First-principles data

With HSEsol, we obtain for tetragonal radium silver sulfide RaAg2S2 (I4/mmm, No. 139) a calculated minimum direct band gap of 1.71 eV and a D_calc of 7.43 g/cm³.
With r²SCAN+rVV10, we obtain for alpha-lead fluoride (Pnma, No. 62) a calculated minimum direct band gap of 4.92 eV. Experimentally, PbF2 (CaF2 type, Fm-3m) has a band gap of 5.0 eV (approximate).
Calculations on monoclinic cesium thorium protactinium fluoride Cs2ThPaF11 (Cm, No. 8) (treated as non-magnetic) with r²SCAN yield a formation energy of -3.93 eV atom⁻¹.
Calculations on double perovskite Ca2MnReO6 (P21/c, No. 14) with r²SCAN yield a net magnetization of 0.00 Bohr magnetons per atom.